We ran r2SCAN on YHf3N3 in Pnnm and found that its energy of formation is -1.7 eV/atom. We ran r2SCAN+U on Mn3O2(OH)2 in I213 and found that its energy of formation is -1.6 eV/atom.